Calculated properties

Compound; Functional; Remark; Result; observed
AlP(110) grown on Ge(110); r²SCAN+rVV10; this method missed its lab check; conduction band offset of the film with respect to the substrate -0.27 eV; -
P-6m2 NbN(10-10) on Pnma BaH2(001); r²SCAN+rVV10; -; "d_min (film–substrate) 1.84 angstrom; interface dipole Δ 2.31 eV"; -
ZrN on InP(110); DFT (r2SCAN); -; interfacial energy 1.49 J m⁻²; -
junction between AlAs and AlGaAs (Al fraction 0.5), strained to AlAs (001); HSE06 + spin-orbit coupling; -; "conduction band offset of the second layer with respect to the first layer 0.254 eV; valence band offset of the first layer with respect to the second layer -0.302 eV; computed energy gap of the first layer 1.992 eV; computed energy gap of the second layer 1.945 eV"; -
crystalline AgTi deposited on a-HfSiO4, interfacial oxygen 7 nm⁻²; DFT (r2SCAN); "a learned potential made the glass; this method failed its lab check"; WF_eff 4.284 eV; -
Ga(010) on a LaScO3(100) substrate; r²SCAN+rVV10 with HSE06 band edges; -; Ec − EF at the interface 2.05 eV; -
AgPt deposited on a-Al2O3; r²SCAN with HSE06 band edges; "a learned potential made the glass; doubtful"; EF − Ev at the interface 4.009 eV; -
AlAs(110) grown on Ga2AsP(100) [zincblende (110)]; r²SCAN+rVV10; not checked against measurements; "valence band offset of the film with respect to the substrate -0.30 eV; conduction band offset of the film with respect to the substrate -0.02 eV"; -
Pbam Bi2Al4O9(100) on Fd-3m Ge(110); r²SCAN+rVV10 with HSE06 band edges; -; "valence band offset of the film with respect to the substrate -2.80 eV; conduction band offset of the film with respect to the substrate 0.39 eV"; -
film of PdTe(10-10) on BaHfN2(001); r²SCAN+rVV10; -; "d_min (film–substrate) 2.05 angstrom; interface dipole Δ 2.83 eV"; -
film of V3Ge(100) on NbSb2(001); r²SCAN+rVV10; -; "W_sep 3.50 J m⁻²; d_min (film–substrate) 2.48 angstrom; V_CPD 0.03 eV"; -
Fm-3m CaO(100) on I4/mmm Ba2ZrS4(001); r²SCAN+rVV10; -; "W_sep 0.49 J m⁻²; d_min (film–substrate) 2.92 angstrom; interface dipole Δ -0.64 eV"; -
Tl(0001) on LiYF4(112) (scheelite structure); r²SCAN+rVV10 with HSE06 band edges; -; Ec − EF at the interface 3.44 eV; -
F-43m ZnTe(110) on F-43m GaSb(110); r²SCAN+rVV10; -; valence band offset of the film with respect to the substrate -0.65 eV; the interface of GaSb with ZnTe: valence band offset = 0.34 eV (in size, crystalline ZnTe on GaSb(110), photoemission)
InGaAs2(112) [zincblende (110)] grown on Ge(110), lattice match 3; r²SCAN+rVV10 with HSE06 band edges; not checked against measurements; "valence band offset of the film with respect to the substrate -0.45 eV; conduction band offset of the film with respect to the substrate -0.56 eV"; -
ZnSe(110) grown on Cs2HgO2(110); r²SCAN+rVV10 with HSE06 band edges; -; "valence band offset of the film with respect to the substrate 1.09 eV; conduction band offset of the film with respect to the substrate 0.02 eV"; -
crystalline Nb3TaC4 deposited on a-ZrO2; r²SCAN with HSE06 band edges; "a learned potential made the glass; doubtful"; EF − Ev at the interface 3.728 eV; -
CuGaS2(103) grown on CuBSe2(103); r²SCAN+rVV10 with HSE06 band edges; not checked against measurements; "valence band offset of the film with respect to the substrate -0.49 eV; conduction band offset of the film with respect to the substrate -0.66 eV"; -
crystalline Ta3Al deposited on a-ZrO2, interfacial oxygen 7 nm⁻²; DFT (r2SCAN); a learned potential made the glass; "work function Φ of the detached electrode 4.921 eV; rigid work of separation 3.304 J m⁻²"; -
Pt3Al deposited on a-HfO2; DFT (r2SCAN); "a learned potential made the glass; this method failed a lab check: effective work function on HfO₂"; WF_eff 4.761 eV; -
ML MoSSe (S side down) supported on Cr(110); r²SCAN+rVV10 with HSE06 band edges; this method failed a lab check: a barrier's change between two contacts, against spectra; "Ec − EF at the interface 0.74 eV; EF − Ev at the interface 1.207 eV"; -
Sc5Si3 on Si(111), with segregated Zr; DFT (r2SCAN); -; interfacial energy 0.29 J m⁻²; -
film of hexagonal BN(0001) on SnSe2(0001); r²SCAN+rVV10; -; "W_sep 0.30 J m⁻²; d_min (film–substrate) 3.40 angstrom; interface dipole Δ -0.25 eV"; -
Ir(001) on NiGe(011) (MnP structure); r²SCAN+rVV10; -; vertical distance across the interface 1.72 angstrom; -